{"compound": "hexagonal Ru (ruthenium)", "space_group": "P63/mmc, hexagonal", "system": "atomic iodine adsorbed on the (0001) surface, unreconstructed, with the A step (close-packed, with a square microfacet), on the vicinal (01-19) surface with terraces 10.5 Å wide on average, between A and B steps in turn, one I per 8.1 Å of step, with I in the terrace's middle, in an fcc hollow, bonded to 3 Ru of the terrace", "method": "PBEsol", "z − z(unrelaxed terrace) [Å]": 2.13, "d_min(I-Ru) [Å]": 2.68}